Calculated properties

## the reaction 3 HfCl4(g) + 9/2 N2H4(g) → Hf3N4(s) + 3/2 N2(g) + 12 HCl(g) + 2 NH3(g)
optB88-vdW//rev-vdW-DF2 results
remark: this method missed its lab check, putting depositions too far uphill
electronic reaction energy: 2.20 eV
reaction free energy with each gas at 1 bar (200 °C): -3.83 eV
reaction free energy with each gas at 1 bar (300 °C): -4.78 eV
reaction free energy with each gas at 1 bar (400 °C): -5.74 eV

## F-43m BP with [C_P] = 1.3×10²¹ cm⁻³ (3.12% of P sites), ordered doping, neutral -43m-symmetry centers, lattice parameters constrained to those of the undoped r2SCAN crystal
DFT-r2SCAN results
remark: not checked against measurements
mean nearest-neighbor distance of C: 1.721 Å
displacement of C from the lattice site: 0.00 Å
mean nearest-neighbor distance of the replaced atom in the undoped host: 1.964 Å

## Ru growth on Ru(10-15) by thermal ALD, half-cycle A: Ru(Me-amd)2(CO)2, half-cycle B: H2, doses: 10 Pa for 2 s then 100 Pa for 10 s, with 5 s purges, Me-amd: N,N'-dimethylacetamidinate
a mean-field microkinetic model on rev-vdW-DF2 (worse than guessing on published processes) results
remark: this model missed its lab check; every site acts as a step edge in the model; the precursor already loosens a ligand as it lands; the model has no sink for the precursor's carbon, so any that stays limits growth; by-products leave only because the model's crowding weakens their binding; self-limited growth, with solid C favoured
net Ru growth per cycle (200 °C): 2.8 atoms/nm²
net Ru growth per cycle (300 °C): 3.3 atoms/nm²
net Ru growth per cycle (400 °C): 2.0 atoms/nm²

## wurtzite AlN (space group P63mc), Zr-for-Al substitution next to a Zn-for-Al substitution, charge -1, spin 1/2, about Cs symmetry, nucleus: Al with 4 N at 1.82 to 1.90 Å, 3.14 Å from the atom with the most spin, mean of 2 alike
DFT-HSE06 results
quadrupole coupling eQVzz/h of ²⁷Al: 3.69 MHz
field-gradient asymmetry η: 0.55
net spin on the atom (in its Voronoi cell): 0.007 electrons
net p spin on the atom (in its PAW sphere): 0.001 electrons